Computed values

[r2SCAN] an O vacancy near the interface of SiO2 on the polar faces of GaN, 1.4 Å into the amorphous SiO2 from interface 2, the N face, (000-1), of GaN against SiO2, at a site bonded to 2 Si (remark: one site in one model; a metastable level in HSE06; the same calculation in HSE06 missed its lab check): transition level above valence band of GaN (+1/0) = 0.72 eV
[r2SCAN] alpha-Al2O3 (space group R-3c), N on O's site next to N on O's site, charge +2, C1 symmetry, local vibrational mode: the only one, mainly a stretch of N-N (remark: its lab check passed, but had no case like this): harmonic wavenumber = 1350 cm-1, harmonic wavenumber (¹⁵N in place of ¹⁴N at both of the defect's N) = 1305 cm-1
[LDA on r2SCAN+rVV10 geometries] niobium substituted for lithium at the 180° domain wall on the (11-20) plane of LiNbO3 (space group R3c), wall of Y type, charge +4, defect at (0.25, 0.25, 0.25) in the non-polar parent phase's rhombohedral cell, coverage of one defect per 82 Å² of wall (remark: not checked against measurements; a deeper place may be missing; uncorrected for its images' field, which can attract the wall): binding energy to the wall (positive if they attract) = 0.063 eV
[LC-ωPBE-D3(BJ)/SMD//B3LYP-D4] cleavage of the Ga–O bond by the oxygen atom of NH2OH in a Ga(OH)2(H2O)-OGa(OH)2(H2O) cluster representing Ga2O3 in water, 1 M etchant, 3 more waters treated explicitly, bond from the metal to the incoming group forms first (remark: this method missed its lab check; the metal has fewer neighbors than in many solids, so may react far more easily than its film; the metal may hold too few waters; ωB97M-V's barriers on metals are below measured ones; forms with a further bridge, which can be much lower, were left out): Gibbs energy barrier at 25 °C (largest rise from the reactants or any minimum reached first) = 37.1 kJ/mol, log10 of the Eyring rate per bond in s⁻¹ (25 °C, 1 mol/L of etchant) = 6.3
[r2SCAN] monoclinic (P21/c) Hf0.5Zr0.5O2 with Sc on 6.25% of the cation sites, compensating vacancies on 1.56% of the O sites and uncompensated vacancies on 3.12% of the O sites, stress-free, one quasi-random Hf15Zr15Sc2O61 cell (remark: not checked against measurements): energy relative to the polar Pca21 phase = -40.9 meV per formula unit
[ωB97M-V//ωB97X-D3(BJ)] gas-phase dissociation GaBr3(thf)⁺ → GaBr2(thf)⁺ + Br, thf: tetrahydrofuran (remark: not checked against measurements): dissociation energy at 0 K = 0.71 eV
[CCSD(T)//ωB97X-D3(BJ)] reaction GeCl4(g) + e⁻ → GeCl3⁺(g) + Cl(g) + 2e⁻ (remark: not checked against measurements): thermochemical threshold energy at 0 K = 12.27 eV
[harmonic transition-state theory on optB88-vdW//rev-vdW-DF2] the reaction (Cp)* → cyclo[CCHCHCHCH]* + H* on Rh(111) precovered with 4.0 CO per nm², 1.01 nm² cell (remark: the same calculation in rev-vdW-DF2 missed its lab check on clean surfaces' barriers): log10 of the forward rate constant in s⁻¹ (200 °C) = 1.2, log10 of the forward rate constant in s⁻¹ (300 °C) = 3.3, log10 of the forward rate constant in s⁻¹ (400 °C) = 4.8, log10 of the backward rate constant in s⁻¹ (300 °C, per site at unit coverages) = 9.8
[scalar-relativistic r2SCAN] Co–Hg pair (neutral atoms, isolated), lowest-energy state found, classical scattering from the repulsive branch, Hg incident on Co at rest, as a function of laboratory energy (remark: not checked against measurements): nuclear stopping cross section (at 440 eV) = 714 eV Å², nuclear stopping cross section (at 1321 eV) = 1350 eV Å², nuclear stopping cross section (at 4404 eV) = 2520 eV Å², nuclear stopping cross section (at 13211 eV) = 4240 eV Å²
[binary-encounter-Bethe (BEB) theory on Hartree-Fock orbitals with an ωB97M-V threshold] gaseous B(OiPr), name: isopropoxoboron (remark: not checked against measurements): total electron-impact ionization cross section at 70 eV = 10.6 Å², total electron-impact ionization cross section at 100 eV = 10.4 Å², total electron-impact ionization cross section at 200 eV = 8.40 Å², total electron-impact ionization cross section at 500 eV = 4.99 Å², total electron-impact ionization cross section at 1000 eV = 3.04 Å²
[transition-state theory with Eckart tunneling on PBE0-D3(BJ)//ωB97X-D3(BJ)] gas-phase silylation reaction Si(OCH3)4 + Si2H6 → CH3OSi(OCH3)(SiH3)OCH3 + SiH3OCH3 (remark: not checked against measurements): log10 of the rate constant in cm³ molecule⁻¹ s⁻¹ (100 °C, high-pressure limit) = -40.2, log10 of the rate constant in cm³ molecule⁻¹ s⁻¹ (200 °C, high-pressure limit) = -34.9, log10 of the rate constant in cm³ molecule⁻¹ s⁻¹ (300 °C, high-pressure limit) = -31.4, log10 of the rate constant in cm³ molecule⁻¹ s⁻¹ (400 °C, high-pressure limit) = -29.0
[rev-vdW-DF2] RuCl adsorbate on Ru(0001) (remark: this method missed its lab check): formation energy (against Ru(s), HCl(g) and H2(g)) = -0.28 eV